First-principles data

1. PtNi3Si4(010) surface (P21/m, no. 11), 8.5 Å thick: r²SCAN mean nearest-neighbour (NN) spacing 2.278 angstrom, separation of the film's two opposite outermost atomic planes 6.838 angstrom, smallest interatomic separation 2.199 angstrom
2. Sr3Ti2O6(101) surface (I4/mmm, no. 139), 7.6 Å thick: r²SCAN mean nearest-neighbour (NN) spacing 2.074 angstrom, separation of the film's two opposite outermost atomic planes 7.194 angstrom, smallest interatomic separation 1.787 angstrom